Relaxed structures from a DFT study of these cases:
- a regular Si-Si bond with added F near the interface of SiO2 on Si0.5Ge0.5(001) strained to Si
- a regular Si-Si bond near the interface of SiO2 on Si0.5Ge0.5(001) strained to Si

They can include metastable forms and reference structures, such as a clean host or a free molecule. Learned potentials proposed many of the starting structures, and made any amorphous part.

A periodic cell (FGe44H6O69Si89, charge -1), relaxed in HSE06:
209
Lattice="10.8886 0 0 0 10.8886 0 0.5626 0.159 30.5215" pbc="T T T"
O 2.879 8.149 0.14
O 8.388 2.661 0.26
Si 4.41 4.155 0.639
Si 1.709 7.078 0.601
Si 3.951 9.307 0.637
Si 1.333 1.222 0.708
Si 7.29 1.541 0.77
Si 7.519 7.347 0.772
Si 9.155 9.102 0.751
Si 9.454 3.774 0.851
Si 2.819 5.399 1.882
Si 8.324 5.491 1.999
Ge 0.153 8.23 1.968
Ge 5.634 8.218 1.953
Si 2.821 10.863 2.002
Ge 5.729 2.8 2.053
Si 8.282 10.814 2.115
Ge 0.124 2.625 2.174
Ge 4.218 6.761 3.327
Ge 4.223 1.384 3.353
Si 1.55 4.08 3.398
Ge 9.724 6.787 3.425
Si 1.515 9.544 3.434
Si 7.029 4.171 3.475
Si 6.889 9.548 3.488
Ge 9.626 1.257 3.551
Si 2.905 2.765 4.788
Si 8.332 2.77 4.837
Ge 0.187 5.4 4.848
Si 2.896 8.178 4.76
Si 8.31 8.175 4.787
Ge 5.576 5.441 4.853
Ge 0.163 10.805 4.914
Ge 5.525 10.889 4.865
Ge 1.558 1.385 6.212
Ge 6.964 1.401 6.212
Si 4.206 4.082 6.246
Si 9.676 4.066 6.242
Ge 1.58 6.817 6.224
Si 4.188 9.489 6.244
Si 9.625 9.474 6.237
Ge 6.964 6.856 6.255
Ge 0.197 2.773 7.649
Si 8.296 5.391 7.597
Ge 0.14 8.163 7.645
Si 2.834 10.838 7.606
Si 8.318 10.881 7.562
Ge 5.591 2.755 7.661
Si 2.904 5.443 7.653
Ge 5.683 8.327 7.721
Ge 4.141 1.358 9.003
Ge 9.667 1.373 9.014
Ge 9.657 6.715 9.019
Ge 4.25 6.851 9.037
Si 1.518 9.52 9.043
Si 1.577 4.1 9.05
Si 6.989 4.09 9.059
Si 7.109 9.698 9.215
F 8.134 10.728 10.29
Si 2.876 2.746 10.447
Si 8.311 8.061 10.41
Si 2.847 8.186 10.443
Si 8.298 2.741 10.463
Ge 5.587 5.406 10.459
Ge 11.04 5.36 10.455
Ge 11.025 10.833 10.459
Ge 5.445 10.886 10.465
Ge 1.558 1.337 11.845
Ge 1.53 6.773 11.846
Si 9.588 9.445 11.807
Ge 6.859 1.403 11.885
Si 4.212 4.066 11.865
Si 9.647 4.053 11.875
Ge 6.994 6.764 11.883
Si 4.114 9.555 11.876
Ge 11.057 2.71 13.25
Si 2.903 5.407 13.245
Ge 10.963 8.122 13.215
Ge 5.581 8.241 13.185
Si 8.203 10.788 13.166
Si 8.336 5.389 13.3
Si 2.84 10.878 13.344
Ge 5.547 2.808 13.391
Ge 9.591 1.23 14.495
Si 1.584 4.062 14.635
Ge 4.263 6.848 14.616
Si 1.45 9.432 14.581
Si 6.906 9.531 14.669
Ge 4.159 1.391 14.827
Si 7.009 4.141 14.759
Ge 9.641 6.772 14.751
Si 10.919 10.713 15.866
Si 8.366 2.643 15.958
Si 2.805 8.158 15.977
Ge 11.127 5.375 16.073
Ge 5.81 5.713 16.121
Si 8.252 8.221 16.071
Si 3.006 2.988 16.21
Ge 5.608 10.878 16.175
O 1.062 0.861 16.603
Si 10.068 3.604 17.225
Si 4.222 4.592 17.345
Si 7.311 1.154 17.414
Si 1.827 6.562 17.385
Si 3.979 9.591 17.369
Si 9.419 9.739 17.355
Si 0.79 2.005 17.712
O 2.28 2.655 17.701
Ge 6.94 7.176 17.777
O 3.061 5.62 17.911
O 8.399 10.913 17.913
H 3.064 10.533 18.07
O 5.015 3.959 18.623
H 9.641 4.005 18.578
O 6.812 2.004 18.72
O 1.101 7.188 18.704
O 9.986 8.939 18.676
Si 5.345 8.551 18.898
O 11.213 1.24 19.061
Si 6.321 3.396 19.373
O 7.542 4.47 19.43
Si 10.634 7.658 19.428
O 9.596 6.404 19.482
Si 8.012 6.021 19.651
O 5.94 9.842 19.748
O 4.773 7.53 20.061
Si 10.926 1.25 20.638
O 5.843 3.102 20.875
O 11.052 8.146 20.916
O 9.339 1.188 21.008
O 0.668 2.61 21.206
O 7.752 6.319 21.244
Si 5.648 10.406 21.237
O 0.705 10.786 21.246
O 4.655 0.785 21.301
O 3.26 2.962 21.529
Si 4.721 2.341 21.738
Si 4.585 7.674 21.662
O 1.605 4.969 21.922
Si 10.939 9.441 21.869
O 7.047 10.894 21.855
O 3.062 7.269 22.016
Si 8.603 0.252 22.116
Si 1.79 3.35 22.085
O 4.944 9.204 22.074
O 9.36 9.713 22.126
O 5.548 6.692 22.498
Si 7.04 6.113 22.685
Si 2.344 6.079 22.835
O 6.998 4.556 23.147
O 5.224 2.529 23.267
O 0.789 9.163 23.268
O 8.752 0.95 23.556
O 1.538 2.836 23.591
O 3.483 5.253 23.631
O 1.349 6.702 23.936
O 7.753 6.954 23.873
Si 6.216 3.498 24.1
H 1.98 3.259 24.331
Si 0.683 8.077 24.451
O 10.044 7.766 24.785
O 7.221 2.559 24.941
Si 8.109 1.21 25.003
O 5.347 4.35 25.168
Si 3.936 5.117 25.162
Si 8.609 7.224 25.216
O 7.208 10.809 25.435
O 2.759 4.213 25.821
O 4.071 6.57 25.834
O 1.399 8.644 25.762
O 9.342 1.456 26.016
O 8.76 5.827 26.033
O 7.965 8.371 26.17
O 5.454 8.833 26.216
Si 6.896 9.561 26.429
H 2.853 10.615 26.381
O 0.79 2.679 26.673
Si 4.565 7.663 26.921
Si 2.165 9.445 26.936
Si 10.182 2.236 27.145
Si 2.061 3.564 27.126
O 9.395 3.618 27.485
Si 9.007 5.197 27.504
O 3.267 8.401 27.547
O 3.163 2.631 27.84
O 5.336 4.161 27.925
O 6.926 10.183 27.927
O 5.436 6.84 28.018
O 1.099 9.948 28.044
O 1.647 4.77 28.099
O 10.223 6.035 28.197
O 5.406 1.463 28.272
O 7.637 5.368 28.333
O 10.366 1.174 28.358
Si 4.607 2.839 28.533
Si 6.054 5.459 28.604
Si 6.18 0.239 29.012
Si 0.611 5.532 29.072
Si 11.035 10.759 29.071
O 9.931 9.745 29.689
O 1.439 6.713 29.792
O 5.125 10.214 29.829
H 7.784 7.275 29.863
O 7.268 0.924 29.976
O 4.44 3.161 30.108
O 10.92 4.473 30.126
H 2.495 2.267 30.236
O 5.779 5.394 30.201
O 0.976 0.336 30.365

A periodic cell (FGe44H6O69Si89, net moment 1 μB), relaxed in HSE06:
209
Lattice="10.8886 0 0 0 10.8886 0 0.5626 0.159 30.5215" pbc="T T T"
O 2.862 8.16 0.141
O 8.37 2.677 0.259
Si 4.385 4.156 0.617
Si 1.691 7.085 0.581
Si 3.932 9.323 0.624
Si 1.315 1.234 0.688
Si 7.49 7.365 0.743
Si 9.123 9.114 0.721
Si 7.275 1.548 0.754
Si 9.439 3.79 0.839
Si 2.799 5.402 1.865
Ge 0.113 8.233 1.931
Ge 5.615 8.233 1.938
Ge 5.704 2.8 2.028
Si 8.302 5.516 1.973
Si 2.801 10.879 1.99
Si 8.272 10.826 2.103
Ge 0.112 2.636 2.16
Ge 4.206 1.394 3.348
Ge 4.194 6.773 3.295
Si 1.534 4.087 3.391
Si 7.003 4.189 3.424
Ge 9.705 6.797 3.416
Si 1.452 9.56 3.384
Ge 9.612 1.278 3.542
Si 6.873 9.561 3.472
Si 2.822 8.184 4.68
Si 2.884 2.771 4.789
Si 8.313 2.819 4.792
Ge 0.166 5.401 4.844
Ge 5.546 5.435 4.81
Si 8.301 8.198 4.776
Ge 0.137 10.813 4.908
Ge 5.521 10.905 4.857
Si 4.084 9.512 6.141
Ge 1.541 1.379 6.218
Ge 6.962 1.454 6.18
Si 4.193 4.095 6.234
Si 9.652 4.074 6.245
Ge 1.567 6.825 6.205
Ge 6.98 6.813 6.199
Si 9.61 9.485 6.254
Si 8.312 0.05 7.546
Ge 5.485 8.186 7.502
Ge 5.582 2.775 7.648
Si 2.874 5.434 7.643
Si 8.291 5.402 7.622
Ge 0.152 8.183 7.639
Si 2.848 10.858 7.617
Ge 0.149 2.743 7.656
Si 6.445 10.052 8.546
Ge 4.121 1.421 9.017
Si 1.542 4.086 9.046
Ge 9.698 6.72 9.023
Si 1.526 9.531 9.041
Ge 9.628 1.344 9.064
Si 6.987 4.085 9.061
Ge 4.22 6.821 9.062
F 7.382 8.767 9.81
Ge 5.468 0.094 10.483
Si 8.307 2.747 10.478
Si 2.857 2.787 10.472
Ge 5.623 5.416 10.476
Ge 11.056 5.358 10.479
Si 2.863 8.211 10.453
Ge 11.036 10.837 10.469
Si 8.524 7.908 10.673
Ge 1.579 1.336 11.866
Ge 6.928 1.396 11.893
Si 9.678 4.03 11.902
Si 4.238 4.074 11.88
Ge 1.573 6.766 11.858
Si 9.684 9.48 11.896
Si 4.181 9.554 11.868
Ge 7.03 6.677 12.004
Ge 5.614 8.229 13.21
Si 8.229 10.78 13.188
Ge 11.089 2.697 13.281
Si 2.939 5.404 13.275
Ge 11.022 8.089 13.269
Si 2.882 10.858 13.339
Ge 5.58 2.787 13.39
Si 8.375 5.309 13.382
Ge 9.613 1.227 14.519
Ge 4.288 6.845 14.646
Si 1.496 9.43 14.611
Si 1.611 4.06 14.659
Si 6.933 9.518 14.691
Ge 4.187 1.378 14.829
Si 7.023 4.092 14.819
Ge 9.663 6.751 14.787
Si 10.943 10.703 15.883
Si 8.395 2.616 16.008
Si 2.836 8.152 16.012
Ge 11.159 5.366 16.106
Ge 5.835 5.706 16.145
Si 8.28 8.211 16.094
Si 3.037 2.978 16.223
Ge 5.637 10.875 16.189
O 1.083 0.87 16.591
Si 10.102 3.594 17.258
Si 4.249 4.579 17.367
Si 1.856 6.553 17.422
Si 4.009 9.594 17.387
Si 9.452 9.723 17.382
Si 7.339 1.13 17.455
Si 0.823 1.99 17.73
O 2.318 2.632 17.71
Ge 6.966 7.168 17.801
O 3.088 5.602 17.932
O 8.419 10.88 17.942
H 3.094 10.547 18.071
O 5.047 3.934 18.628
H 9.672 3.996 18.607
O 1.132 7.171 18.739
O 10.023 8.917 18.689
O 6.837 1.982 18.751
Si 5.368 8.552 18.917
O 11.238 1.204 19.06
Si 6.347 3.381 19.398
O 7.568 4.456 19.433
O 9.62 6.39 19.498
Si 10.662 7.642 19.462
Si 8.039 6.004 19.673
O 5.961 9.844 19.756
O 4.783 7.528 20.063
Si 10.948 1.238 20.643
O 5.863 3.101 20.895
O 11.067 8.139 20.945
O 9.36 1.181 21.007
O 0.691 2.609 21.178
Si 5.664 10.407 21.248
O 4.67 0.785 21.305
O 7.762 6.308 21.254
O 0.726 10.779 21.26
O 3.275 2.966 21.523
Si 4.59 7.673 21.668
Si 4.731 2.34 21.751
O 1.614 4.971 21.909
Si 10.955 9.441 21.894
O 7.064 10.894 21.858
O 3.065 7.272 22.012
Si 8.619 0.255 22.123
Si 1.802 3.352 22.073
O 4.956 9.201 22.075
O 9.377 9.716 22.141
O 5.552 6.684 22.493
Si 7.042 6.108 22.695
Si 2.349 6.078 22.831
O 7.002 4.552 23.156
O 5.225 2.526 23.28
O 0.801 9.165 23.294
O 8.76 0.966 23.557
O 1.537 2.831 23.573
O 3.491 5.253 23.622
O 1.354 6.696 23.934
O 7.747 6.96 23.876
Si 6.217 3.498 24.113
H 1.976 3.247 24.319
Si 0.686 8.064 24.465
O 10.045 7.749 24.781
Si 8.11 1.211 25.005
O 7.222 2.561 24.954
O 5.346 4.355 25.173
Si 3.933 5.121 25.157
Si 8.607 7.223 25.218
O 7.209 10.807 25.425
O 2.752 4.219 25.81
O 4.062 6.575 25.83
O 1.389 8.618 25.787
O 9.338 1.446 26.024
O 8.743 5.823 26.032
O 7.971 8.374 26.172
O 5.456 8.83 26.2
Si 6.895 9.56 26.418
H 2.838 10.611 26.36
O 0.783 2.683 26.653
Si 4.566 7.667 26.912
Si 2.165 9.443 26.937
Si 10.181 2.239 27.14
Si 2.054 3.565 27.11
O 9.391 3.618 27.486
Si 8.997 5.194 27.5
O 3.278 8.413 27.551
O 3.154 2.628 27.822
O 5.326 4.163 27.919
O 6.916 10.182 27.919
O 5.437 6.843 28.009
O 1.639 4.764 28.093
O 1.111 9.954 28.055
O 10.213 6.037 28.191
O 5.401 1.468 28.263
O 7.631 5.362 28.341
O 10.378 1.19 28.362
Si 4.594 2.841 28.517
Si 6.047 5.46 28.594
Si 6.172 0.242 28.997
Si 0.603 5.533 29.056
Si 11.032 10.765 29.064
O 9.911 9.755 29.666
O 1.434 6.718 29.773
H 7.746 7.287 29.839
O 5.112 10.226 29.823
O 7.263 0.921 29.966
O 4.414 3.16 30.093
O 10.916 4.485 30.127
H 2.458 2.269 30.197
O 5.761 5.397 30.193
O 0.949 0.326 30.385
